We ran hybrid DFT (HSE06) on the (11-20) surface plane of hexagonal Zr4C2TeSe (#187) (8.7-Å-thick slab) and found that its near-Fermi-level density of states (DOS, window half-width ≈ 0.2 eV) is 0.469 states/eV per atom.
We ran hybrid DFT (HSE06) on P on the Se site (next to 6 La) in tetragonal La4YSe5 (#139) (substituted fraction x = 1/25) and found that its near-Fermi-level density of states (DOS, window half-width ≈ 0.4 eV) is 0.432 states/eV per atom.
We ran DFT-LDA on δ-WC and found that its near-Fermi-level density of states (DOS, window half-width ≈ 0.4 eV) is 0.168 states/eV per atom.
We ran hybrid DFT (HSE06) on tetragonal La2PtN2 (#139) and found that its calculated lowest direct bandgap is 0.180 eV.
When a neutral H interstitial defect in tetragonal In5Ga3Te8 (#139) (32-atom supercell, referenced to the pure elements) is calculated with DFT-LDA (remark: doubtful: it includes the strain energy of another functional's geometry), the E_form is 0.1 eV.
We ran DFT (r2SCAN) on the (010) surface plane of monoclinic Ga2AlAsTe3 (#8) (4.1-Å-thick slab) and found that its electron affinity (EA) is 3.6 eV.
We ran HSEsol+SOC on the (110) surface plane of monoclinic BiSO3F (#11) (7.6-Å-thick slab) and found that its electron affinity (EA) is 3.4 eV.
When a neutral native O interstitial in orthorhombic KPO2F2 (#62) (24-atom supercell, referenced to the pure elements) is calculated with DFT (r2SCAN), the E_form is 2.0 eV.
When a neutral Au-on-Ni antisite defect (5-fold site) in tetragonal Ca2AuNi3Ge4 (#115) (30-atom supercell) is calculated with DFT (PBEsol), the near-Fermi-level density of states (DOS, window half-width ≈ 0.4 eV) is 0.492 states/eV per atom.
We ran DFT (r2SCAN) on monoclinic Cu6V2S4Te3Se (#8) and found that its average volume per atom is 22 Å^3/atom.
We ran HSEsol on Au on the Ru site in cubic RuO2 (#205) (substituted fraction x = 1/16) and found that its near-Fermi-level density of states (DOS, window half-width ≈ 0.4 eV) is 0.239 states/eV per atom.
We ran HSE06+D3(BJ) on a neutral Hf-on-Pt antisite defect (site 1 of 2) in trigonal HfPt4Se10 (#164) (45-atom supercell, referenced to the pure elements) (remark: doubtful: it includes the strain energy of another functional's geometry) and found that its E_form is -2.6 eV.
When Se on the N site (next to 1 As) in orthorhombic Mg2AsN3 (#36) (substituted fraction x = 1/24) is calculated with DFT (r2SCAN), the net spin magnetic moment per cell is 1 μB and the largest on-site spin moment is 0.295 μB.
When the (010) surface plane of monoclinic Mo2AsS2 (#11) (7.9-Å-thick slab) is calculated with r2SCAN+rVV10, the near-Fermi-level density of states (DOS, window half-width ≈ 0.2 eV) is 0.335 states/eV per atom.
When a neutral vanadium vacancy defect in rhombohedral Zr2Ti2VC5 (#166) (40-atom supercell) is calculated with DFT-LDA, the near-Fermi-level density of states (DOS, window half-width ≈ 0.4 eV) is 0.291 states/eV per atom.
When a neutral Bi vacancy defect in a sheet of BiSeBr (36-atom supercell) is calculated with hybrid DFT (HSE06), the thickness between the outermost atoms is 3.695 Å, the mean radial shift ⟨Δr⟩ of the defect's first neighbours (negative if inward) is 0.107 Å and the maximum host-atom displacement is 0.628 Å.
We ran HSE12 on the (0001) surface plane of rhombohedral NbNi3 (#166) (6.4-Å-thick slab) and found that its near-Fermi-level density of states (DOS, window half-width ≈ 0.2 eV) is 0.388 states/eV per atom.
When the (100) surface plane of orthorhombic Ag2S3 (#43) (12.0-Å-thick slab) is calculated with DFT (PBEsol), the calculated VBM–CBM gap is 0.9 eV.
When Ag on the Cu site in tetragonal Be2CuGaSe4 (#121) (substituted fraction x = 1/4) is calculated with DFT (r2SCAN), the unit-cell parameter a is 5.406 Å, the c lattice constant is 10.83 Å, the average of the 4 shortest interatomic distances from the doping site is 2.545 Å and the relative change in volume per atom is 1.699 %.
We ran rev-vdW-DF2 on monoclinic Sb8SeS5Te6 (#8) and found that its hole effective mass (harmonic mean over directions) is 0.383 mₑ and its enthalpy of mixing ΔH_mix from the R3m end members Sb4Se3Te3 and Sb4S3Te3 is -1.620 meV per atom.
When tetragonal Hf5ScMn2Ru4 (#139) is calculated with DFT (r2SCAN), the near-Fermi-level density of states (DOS, window half-width ≈ 0.4 eV) is 0.552 states/eV per atom, the DOS spin polarization near EF is -53.14 % and the largest on-site spin moment is 1.160 μB.
When Hf2ZrVMn2Si4 (Cm) is calculated with DFT (PBEsol), the near-Fermi-level density of states (DOS, window half-width ≈ 0.4 eV) is 0.780 states/eV per atom, the isotropic shear modulus μ (Hill approximation) is 93.16 GPa, the Young's modulus (Voigt–Reuss–Hill average) is 236.8 GPa, the maximum zone-centre phonon frequency ω_max of the modelled cell is 501.7 1/cm, the enthalpy of mixing ΔH_mix from the C2/m end members HfZrMnSi2 and HfVMnSi2 is 15.40 meV per atom and the νH is 0.271.
We ran PET-OMat-S (machine-learned potential) on Sb on the Te site (5-fold site) in monoclinic FeCr2Te4 (#12) (substituted fraction x = 1/16) and found that its substitutional energy is 0.5 eV.
When B on the C site in tetragonal Y2MnAuC (#123) (substituted fraction x = 1/6) is calculated with SOGGA, the near-Fermi-level density of states (DOS, window half-width ≈ 0.4 eV) is 0.699 states/eV per atom, the net spin magnetic moment per cell is 0.001 μB and the largest on-site spin moment is 2.884 μB.
When orthorhombic Rb2PtTe2 (#71) is calculated with DFT (PBEsol), the average volume per atom is 34 Å^3/atom.
We ran HSE12s on a sheet of HfSn2S4Se2 (C2/m) (3 layers) and found that its electron band mass is 0.60 mₑ.
When monoclinic Ba5B4O10F2 (#15) is calculated with HSE12, the calculated widest band gap in the vicinity of the Fermi level is 6.859 eV and the calculated occupied-unoccupied gap is 6.859 eV.
When the (10-11) surface plane of rhombohedral Ti2V2W3 (#166) (7.5-Å-thick slab) is calculated with DFT (r2SCAN), the net spin moment is 0.6 Bohr magnetons per atom.
We ran DFT (r2SCAN) on Ga on the Si site (site 2 of 3) in orthorhombic WGeSi (#42) (substituted fraction x = 1/12) and found that its near-Fermi-level density of states (DOS, window half-width ≈ 0.4 eV) is 0.197 states/eV per atom.
We ran vdW-DF3-opt2 on cubic Sr2NH (#227) and found that its E_f is -0.8 eV atom⁻¹.
We ran PET-OMat-S (machine-learned potential) on rhombohedral Ta2W3Mo2 (#166) and found that its isotropic shear modulus μ (Hill approximation) is 103.0 GPa, its Young's modulus (Voigt–Reuss–Hill average) is 272.2 GPa, its C11 is 387.6 GPa, its C12 is 185.1 GPa, its C13 is 190.9 GPa and its C33 is 371.6 GPa.
When a slab cut parallel to the (10-11) plane of Au3SnBi3 (approximately 14 Å thick, indexed in the ordered unit cell, with Pb on the outermost Bi sites) is calculated with HSEsol, the near-Fermi-level density of states (DOS, window half-width ≈ 0.2 eV) is 0.341 states/eV per atom.